First-principles data

According to transition-state theory on rev-vdW-DF2//r2SCAN+rVV10, the etch step (*Si)Si(OH)3 + H2O(g) → *SiH + Si(OH)4(g) (H2O breaking the last Si-Si back bond; once the site has reacted with 2 H2O) on Si(111) with a monolayer of H (one on each outermost Si atom) (1.15 nm² slab model) (remark: r2SCAN+rVV10 missed its lab check on barriers) has a common logarithm of the rate in s⁻¹ per empty site for crossing the barrier from the gas at 1 Torr and 25 °C of -14.7, a common logarithm of the rate in s⁻¹ per empty site for crossing the barrier from the gas at 1 Torr and 250 °C of -7.9, a common logarithm of the rate in s⁻¹ per empty site for crossing the barrier from the gas at 1 Torr and 600 °C of -4.2, a log10 of the elementary-step rate constant in s⁻¹ from the adsorbed state at T = 25 °C of -11.4, a log10 of the elementary-step rate constant in s⁻¹ from the adsorbed state at T = 250 °C of -1.6 and a log10 of the elementary-step rate constant in s⁻¹ from the adsorbed state at T = 600 °C of 3.5.
At the transition-state theory on RPBE//r2SCAN+rVV10 level, the reaction O-SiH(NMe2)2* + N2O → O-Si(NMe2)2(OH)* + N2 (oxidant's insertion; following O-H* + SiH(NMe2)3 → O-SiH(NMe2)2* + HNMe2; the grafted Si is bonded to one O of the surface) on low-cristobalite SiO2(101) with 4.9 single silanol groups per square nanometre (lateral cell area of 1.63 nm²) (remark: not checked against measurements) shows a lg(r/s⁻¹) per free surface site, gas → TS, 1 Torr, 100 °C of -21.2, a lg(r/s⁻¹) per free surface site, gas → TS, 1 Torr, 200 °C of -16.0, a lg(r/s⁻¹) per free surface site, gas → TS, 1 Torr, 300 °C of -12.6 and a lg(r/s⁻¹) per free surface site, gas → TS, 1 Torr, 400 °C of -10.1.